## tetragonal Ti2ZnPb (space group P4/mmm, #123)
HSEsol results
incompressibility: 119 GPa

## rhombohedral CaMgPtGaO6 (space group R3, #146)
HSE06 results
incompressibility: 182 GPa

## hexagonal Zr2CSb (space group P6_3/mmc, #194)
SevenNet-l3i5 (machine-learned potential) results
incompressibility: 137 GPa

## cubic CaZnAl (space group F-43m, #216)
HSE06 results
incompressibility: 42 GPa

## KSrMg4 (space group F-43m)
MACE-MPA-0 (machine-learned potential) results
incompressibility: 21 GPa

## cubic Fr2TlInCl6 (space group Fm-3m, #225)
PBEsol results
incompressibility: 22 GPa

## monoclinic CdZn2Se2S (space group Cc, #9)
PBEsol results
incompressibility: 64 GPa

## tetragonal PdCuMg2 (space group P4/mmm, #123)
HSE06 results
incompressibility: 82 GPa

## hexagonal HfNiGe (space group P6_3mc, #186)
PET-OMat-S (machine-learned potential) results
incompressibility: 141 GPa

## tetragonal ordered GaP0.4As0.4Sb0.2 (space group I-4m2, #119)
PBEsol results
incompressibility: 71 GPa

## tetragonal BaCa2PAs (space group P4mm, #99)
PBEsol results
incompressibility: 30 GPa

## rhombohedral ordered InP0.5As0.25Sb0.25 (space group R3m, #160)
PET-OMat-S (machine-learned potential) results
incompressibility: 47 GPa

## monoclinic SrMgYWO6 (space group Cm, #8)
MACE-MPA-0 (machine-learned potential) results
incompressibility: 128 GPa

## tetragonal ZrCu2Ge2 (space group I4/mmm, #139)
MACE-MPA-0 (machine-learned potential) results
incompressibility: 133 GPa

## trigonal NaLiGeF6 (space group P312, #149)
PET-MAD-S 1.6 (machine-learned potential) results
incompressibility: 39 GPa

## tetragonal Y2Sb (space group P4/nmm, #129)
HSE06 results
incompressibility: 65 GPa

## cubic MoRhCu4 (space group F-43m, #216)
PBEsol results
incompressibility: 221 GPa

## cubic LiTiPtTl (space group F-43m, #216)
PBEsol results
incompressibility: 132 GPa

## monoclinic Te2AsPSe (space group C2/m, #12)
LDA results
incompressibility: 43 GPa

## tetragonal SrHfPd2Al (space group I-4m2, #119)
PBEsol results
incompressibility: 87 GPa

## tetragonal FeGa2Se4 (space group I-42m, #121)
PET-OMat-S (machine-learned potential) results
incompressibility: 37 GPa

## tetragonal ZrTi2W (space group P4/mmm, #123)
EAM (force field) results
incompressibility: 156 GPa

## tetragonal Ir2ZnGa (space group P4/mmm, #123)
HSE06 results
incompressibility: 239 GPa

## orthorhombic Nb5Ir (space group Cmmm, #65)
PET-OMat-S (machine-learned potential) results
incompressibility: 200 GPa